Calculated properties

When VNbCO (#160) is calculated with DFT-PBE (remark: without LO-TO splitting), the maximum zone-center phonon frequency (no LO-TO splitting) is 720 cm^-1.
We ran DFT-PBE on Ge3Si3N8 (#6) (+1.5% [100] uniaxial strain) and found that its lattice parameter along the a axis is 7.984 Å, its b-axis lattice constant is 3.009 Å, its unit-cell edge length c is 7.886 Å, its calculated density is 4.202 g/cc, its mean nearest-neighbour distance is 1.774 Å and its d_min(Si–first shell) is 1.735 Å.
We ran DFT-PBE on RhCu3 (#65) (-1.5% (001) biaxial strain) and found that its D(E) averaged from about 0.2 eV below to about 0.2 eV above EF is 0.735 states/eV per atom, its mean magnitude of the group velocity on the Fermi surface is 3.838 10⁵ m/s and its energy difference ΔE with respect to the unstrained lattice is 4.583 meV per atom.
When W2GeSiO8 (Pmmm) is calculated with DFT-PBEsol, the formation energy per atom is -2.01 eV per atom.
We ran Stillinger-Weber (force field) on Zn4TeSSe2 (P3m1) (+1% biaxial strain in the (0001) plane) and found that its energy difference ΔE with respect to the unstrained lattice is 2.641 meV per atom and its average in-plane stress (σxx + σyy)/2 (tensile > 0) is 1.732 GPa.
When ZnMnSeTe (#166) is calculated with PET-OMat-S (machine-learned potential), the bulk modulus B is 56 GPa.
When Cd4SeTe3 (#121) is calculated with DFT-PBEsol, the average volume per atom is 32.3 Å3/atom.
When hexagonal InGaO3 (+1% (0001) biaxial strain) is calculated with DFT-PBEsol, the CBM effective mass is 0.18 mₑ.
We ran PET-OMat-S (machine-learned potential) on TiRuNiIr (#99) (remark: without LO-TO splitting) and found that its maximum zone-center phonon frequency (no LO-TO splitting) is 243 cm^-1.
We ran DFT-PBEsol on Ga2AsSb (#160) and found that its average volume per atom is 25.6 Å3/atom.
When HfTi2VS8 (#47) (+2% (100) biaxial strain) is calculated with DFT-r2SCAN (remark: doubtful: the average over energy may be far from the value at the Fermi level itself, and can even change the other way), the D(E) averaged from about 0.4 eV below to about 0.4 eV above EF is 0.307 states/eV per atom and the spin polarization P close to the Fermi level is 70.44 %.
When PdRuOs4 (#67) (with the lattice vectors of PdRuFe4) is calculated with DFT-PBE, the mean nearest-neighbour distance is 2.526 Å and the mean Os-site bond distance (CN = 14) is 2.734 Å.